Calculations on (cyclopentadienyl)tris(dimethylamido)hafnium adsorbed on a full inhibitor layer of benzenethiol (bound by PhSH → C6H5* + S* + ½ H2; 2.0 per nm²), less one molecule per cell, on W (110), bare (1.48 nm² cell, gas at 10 Pa) with transition-state theory on rev-vdW-DF2//r2SCAN+rVV10 (remark: not checked against measurements; with estimated vibrations) yield a base-10 logarithm of the equilibrium fractional coverage of the intact adsorbate at 250 °C, without reactions of -5.4. With rev-vdW-DF2, we obtain for AlH3Br(ads) on Al3Ta(110) with Al termination a q_ads (Bader) of -1.48 e, an adsorption-induced work function shift Δφ for a surface area of 1.4 nm² per adsorbate of 0.35 eV and an upper end of the adsorbate's harmonic vibrational spectrum of 1325 cm^-1. With scalar-relativistic MP2, we obtain for the P + Zr system (two neutral atoms in free space) (lowest electronic state found, relative to the separate atoms) (remark: not checked against measurements) a two-body interaction energy at 0.25 Å separation of 6737.7 eV, a two-body interaction energy at 0.3 Å separation of 4395.9 eV, a two-body interaction energy at 0.35 Å separation of 3037.1 eV, a two-body interaction energy at 0.4 Å separation of 2192.7 eV, a two-body interaction energy at 0.45 Å separation of 1598.1 eV and a two-body interaction energy at 0.5 Å separation of 1163.5 eV. Calculations on a Zn atom (neighbours O at 1.94, 2.00, 2.03 and 2.09 Å; H at 1.72 Å; nearest metal Zn at 2.85 Å; 1.72 Å from the defect) at interstitial H (charge 0; as H on metal; nearest metals Zn at 1.7 Å, In at 2.1 Å, In at 2.7 Å, In at 3.1 Å and Ga at 3.3 Å) in amorphous-phase InGaZnO4 with HSE06 on r2SCAN geometries (remark: a learned potential made the glass; the structure isn't a minimum in HSE06; this form is never the stable one in HSE06) yield a s-orbital spin population in the atom's PAW sphere of -0.007 electrons, a p-projected spin density integrated over the atomic PAW sphere of -0.001 electrons and a d-projected spin population within the atomic PAW sphere of 0.063 electrons.